DFT results

LaNiO<sub>6</sub>Br [No. 149], 120° spiral magnetic order by HSE (remark: doubtful: the k-mesh, or the interpolation on it, may be too coarse) -> energy relative to the parallel start -9.117 meV per Ni atom